Computed values

Compound  Symmetry  Case  Method  Work function φ [eV]
Zr4ZnSb  P4/mcc  (101) surface, 8.6 Å film  PBEsol  3.7